Formula, Symmetry, Functional, Electronic density of states near the Fermi level (within about 0.2 eV) [states/eV per atom], Largest single-site spin moment (m_max) [Bohr magnetons], Maximum absolute site-resolved orbital moment m_orb [Bohr magnetons]
Co3Hf, Pm-3m, r2SCAN+SOC, 0.981, 1.176, 0.062